DFT results

HSE predicts that CoSbP (space group P21/c) has a calculated VBM–CBM gap of 0.3 eV. GW (G0W0@r²SCAN) predicts that Ca2ZnGe2O7 (space group P-421m) has a calculated VBM–CBM gap of 6.0 eV. HSE predicts that Cl6CrSnTl (space group P312) has a calculated VBM–CBM gap of 2.5 eV. HSE predicts that AlAu2NiO6 (space group C2/c) has a calculated VBM–CBM gap of 2.3 eV. HSE predicts that CeCsF6Na (space group P-31c) has a calculated VBM–CBM gap of 5.5 eV. GW (G0W0@r²SCAN) gives Be2F8K2Pb (space group R-3m) a calculated VBM–CBM gap of 9.4 eV. HSE gives HO6Ti2V (space group P21/c) a calculated VBM–CBM gap of 2.5 eV. HSE gives MgRu5Si4 (space group P4/mmm) a calculated VBM–CBM gap of 0.0 eV. HSE gives strontium difluoride (space group P-62m) a calculated VBM–CBM gap of 9.0 eV. r²SCAN+rVV10 predicts that C15H19NO2S (space group P-1) has a calculated VBM–CBM gap of 1.6 eV. HSE gives Cs2I6NaRh (space group Fm-3m) a calculated VBM–CBM gap of 1.4 eV. r²SCAN predicts that Ni3Sr2Zn2 (space group C2/m) has a calculated VBM–CBM gap of 0.0 eV. HSE predicts that Br4KORe (space group C2/m) has a calculated VBM–CBM gap of 0.0 eV. HSE predicts that CsLiMnS2 (space group I-4m2) has a calculated VBM–CBM gap of 3.5 eV. GW (G0W0@r²SCAN) predicts that Sn3F8 (space group P21/c) has a calculated VBM–CBM gap of 6.2 eV. r²SCAN+U gives CuFeLaMgO6 (space group Pc) a calculated VBM–CBM gap of 0.3 eV.